Simulation summary

| Formula | Symmetry | Functional | Remark | E_form [eV/atom] |
|---|---|---|---|---|
| Mo4SnPN2 | P-6m2 | MACE-MPA-0 (machine-learned potential) | doubtful: it relaxed to a cell whose proportions differ from the given one's by over 8% | -0.16 |
| ordered Sc1.5In0.5YN3 | Pmmm | r²SCAN | - | -1.70 |
| ScZrRh2 | Fm-3m | GGA-PBEsol | - | -0.88 |
| NaAcPb2Se2S2 | Imm2 | MACE-MPA-0 (machine-learned potential) | - | -1.18 |
| Mg3Sc4Rh | P4/mmm | SevenNet-l3i5 (machine-learned potential) | - | -0.30 |
| HfNbMo2C4 | Pmm2 | r²SCAN | - | -0.42 |
| B5P3Sb2 | R3m | PET-MAD-S 1.6 (machine-learned potential) | - | -0.03 |
| rubidium tetrafluoroaluminate | P4/mmm | HSE06 | - | -3.50 |
| La2Ti2O7 | C2/m | GGA-PBEsol | - | -3.34 |
| Ba2InGa3 | Cm | BEEF-vdW | doubtful: it includes the strain energy of another functional's geometry | -0.45 |
| Sc2MnIr2Sn | P-3m1 | r2SCAN+rVV10 | - | -0.72 |
| Li9BiSb2 | Immm | PET-OMAD-S (machine-learned potential) | - | -0.63 |
| LaSc3O6 | R3 | SevenNet-0 (machine-learned potential) | - | -3.53 |
| Rb2AuLiSe2 | C2/m | HSE06 | doubtful: it includes the strain energy of another functional's geometry | -1.02 |
| PbSiS2Se2 | C2 | r²SCAN | - | -0.40 |
| In4NAs2Sb | P3m1 | LDA | doubtful: it includes the strain energy of another functional's geometry | 0.05 |
| Sr4PbTe5 | I4/m | SOGGA11 | - | -1.53 |
| PdInAgCu | P4mm | GGA-PBEsol | - | -0.08 |
| Cs2K2ZnBiP | R3m | GGA-PBEsol | - | -0.35 |
| CaBe5P4 | P-3m1 | LDA | - | -0.45 |
| ordered In0.5Ga0.5P0.5As0.5 | Pmm2 | HSE06 | - | -0.39 |
| BaScHg2Al2 | P-3m1 | AM05 | - | -0.42 |
| MgNbSb | P4/nmm | r²SCAN | - | -0.34 |
| La4Rh4PbSi3 | I4mm | HSE06 | - | -0.99 |